DFT results

TiP-type zirconium monoarsenide
functional: PET-OMat-S (machine-learned potential)
remark: without LO-TO splitting
highest zone-center phonon frequency: 253 cm-1

TaCrMo$_2$N$_4$ (No. 187), -1.5% uniaxial strain along [11-20]
functional: r2SCAN
volume: 9.7 Å³/atom